When La<sub>4</sub>RhCu<sub>3</sub> [Pmm2, #25] is calculated with PET-MAD-S 1.6 (machine-learned potential), the V/N is 24.1 Å³/atom. When CuHg2InS4 [Cm] is calculated with HSE06 hybrid DFT, the theoretical E<sub>gap</sub> is 0.68 eV. When Au [Fm-3m] is calculated with MACE-MPA-0 (machine-learned potential), the bulk modulus B<sub>0</sub> is 135 GPa. In experiments on it, the bulk modulus is 169 GPa (298 K). When Sc<sub>6</sub>SnTe<sub>4</sub>S [C2/m, #12] (with the lattice vectors of Sc<sub>6</sub>GeTe<sub>4</sub>S) is calculated with DFT (PBEsol), the DOS within ~0.4 eV of E<sub>F</sub> is 0.517 states/eV per atom. When In<sub>3</sub>GaAs<sub>4</sub> [I4/mmm, #139] (biaxial ε<sub>∥</sub> = +0.8%, (001) plane) is calculated with PET-OMat-S (machine-learned potential), the V/N is 23.2 Å³/atom. We ran r2SCAN meta-GGA on La<sub>5</sub>As<sub>4</sub>Bi [I4/mmm, #139] (uniaxial ε_[110] = -3%, ε<sub>⊥</sub> = 0) and found that its DOS within ~0.2 eV of E<sub>F</sub> is 0.058 states/eV per atom, its elastic strain energy is 14.73 meV per atom and its σ<sub>uniaxial</sub> (tensile > 0) is -5.354 GPa. When carbon diselenide [Pnma, #62] is calculated with HSE06+D3, the theoretical minimum direct energy gap is 3.434 eV and the m<sub>h</sub>* (harmonic average over directions) is 1.585 m0. When Ga<sub>2</sub>GeTe [Fdd2, #43] (I-4 configuration) is calculated with MACE-MPA-0 (machine-learned potential), the configurational energy (I-42d ordering taken as zero) is 0.000 meV per atom.